First-principles data

SiH4 adsorbed on α-cristobalite SiO2(101) with 4.9 F per nm² (molecular adsorbate, areal density 0.61 nm⁻²) was studied in RPA@PBEsol//r2SCAN+rVV10 (remark: not checked against measurements), where its adsorption energy E_ads (negative = exothermic) equals -0.12 eV.
Sn(NMe2)4 adsorbed on fluorinated monoclinic HfO2(-111), with 18.3 F per nm² (molecular adsorbate, areal density 0.76 nm⁻²) was studied in ωB97M-V//r2SCAN+rVV10 (remark: not checked against measurements; the surface is metastable, as it has a lower form; a bond of the surface opens), where its adsorption energy E_ads (negative = exothermic) equals -2.44 eV.